gallium nitride GaN, Al_Ga-N_i complex, charge +1, spin 1, about Cs symmetry, nucleus: Ga with 4 N at 1.96 Å, 2.92 Å from the atom with the most spin; DD-PBE0 on HSE06 geometries; e²qQ/h for ⁶⁹Ga: 2.57 MHz; spin density integrated over the atom's Voronoi cell: 0.002 electrons